Calculated properties

mBEEF run on Zr2CN (P4/mmm), superlattice period 1 + 1 finished: calculated band-gap energy = 0.00 eV
HSE12 run on Sc3Bi2Te (P-3m1) finished: calculated band-gap energy = 0.00 eV